{"compound": "TiTaNbC3", "space_group": "P3m1", "system": "neutral Ti-on-Nb antisite, 24-atom cell", "method": "optB86b-vdW", "density of states within about 0.4 eV of the Fermi level [states/eV per atom]": 0.322}
{"compound": "monoclinic AgCuF4", "space_group": "P21/c", "method": "PBE", "density of states within about 0.4 eV of the Fermi level [states/eV per atom]": 0.558}
{"compound": "La2BiO2", "space_group": "I4/mmm", "system": "Pb substituting for Bi, 1 in 5", "method": "PBE+D3(BJ)", "density of states within about 0.4 eV of the Fermi level [states/eV per atom]": 0.209}
{"compound": "orthorhombic CoNi2B3", "space_group": "Amm2", "system": "neutral missing B atom (v_B) (site 3 of 4), 36-atom cell", "method": "PBEsol", "density of states within about 0.4 eV of the Fermi level [states/eV per atom]": 0.457}
{"compound": "cubic Fe4AlGeO8", "space_group": "F-43m", "method": "r²SCAN", "density of states within about 0.4 eV of the Fermi level [states/eV per atom]": 0.395, "spin polarisation near the Fermi level [%]": -99.99, "largest spin moment on one atom [μB]": 3.785}
{"compound": "NaCl-type SnSb", "system": "Si dopant on a Sb site (Si_Sb), 1 in 16", "method": "PBEsol", "density of states within about 0.4 eV of the Fermi level [states/eV per atom]": 0.479}
{"compound": "B2 NiAl", "system": "Zn dopant on a Ni site (Zn_Ni), 1 in 16", "method": "PBE", "density of states within about 0.4 eV of the Fermi level [states/eV per atom]": 0.391}
{"compound": "hexagonal Ti3C2Ge", "space_group": "P63/mmc", "method": "PBE", "density of states within about 0.4 eV of the Fermi level [states/eV per atom]": 0.315}
{"compound": "Nb2CO", "space_group": "R-3m", "system": "neutral C vacancy, 28-atom cell", "method": "PBE", "density of states within about 0.4 eV of the Fermi level [states/eV per atom]": 0.276}
{"compound": "tetragonal WSi2", "space_group": "I4/mmm", "system": "Ga substituting for Si, under -0.5% of biaxial strain in the (001) plane, 25% Ga", "method": "PBEsol", "density of states within about 0.4 eV of the Fermi level [states/eV per atom]": 0.283}
{"compound": "trigonal La3Ti2AlO9", "space_group": "P-3m1", "method": "PBEsol", "density of states within about 0.4 eV of the Fermi level [states/eV per atom]": 0.314, "spin polarisation near the Fermi level [%]": 18.70, "largest spin moment on one atom [μB]": 0.513}
{"compound": "triclinic Sb4As3Br3", "space_group": "P-1", "system": "Te dopant on a Br site (Te_Br) (next to 6 Sb), 1 in 9", "method": "PBE+D3", "density of states within about 0.4 eV of the Fermi level [states/eV per atom]": 0.255}
{"compound": "Heusler FeCo2Ge", "system": "neutral missing Ge atom (v_Ge), 32-atom cell", "method": "SCAN", "remark": "doubtful", "density of states within about 0.4 eV of the Fermi level [states/eV per atom]": 0.241, "spin polarisation near the Fermi level [%]": 49.63}
{"compound": "cubic Fe3O4", "space_group": "F-43m", "lab value": "Fe3O4 (Fd-3m): ordered moment = 3.7 μB (powder, for Fe, 298 K, B (octahedral) site, room temperature uncertain)", "method": "PBE", "density of states within about 0.4 eV of the Fermi level [states/eV per atom]": 0.637, "spin polarisation near the Fermi level [%]": -48.92, "largest spin moment on one atom [μB]": 3.932}
{"compound": "orthorhombic WGe2", "space_group": "Immm", "system": "Hf dopant on a W site (Hf_W), under +0.8% of biaxial strain in the (100) plane, 1 in 9", "method": "PBE", "density of states within about 0.4 eV of the Fermi level [states/eV per atom]": 0.315}
{"compound": "tetragonal Si7C", "space_group": "P-4m2", "system": "neutral missing C atom (v_C), 32-atom cell", "method": "GFN1-xTB (tight binding)", "density of states within about 0.4 eV of the Fermi level [states/eV per atom]": 0.147}